Computed values

[r²SCAN+D3(BJ)-ATM] trigonal NbTaSrBa3O9 (P3m1) (remark: doubtful: the cell and its end members may not have kept one structure): energy of mixing ΔE_mix (reference states: Ba3SrTa2O9 and Ba3SrNb2O9, both in space group P-3m1) = -0.188 meV/atom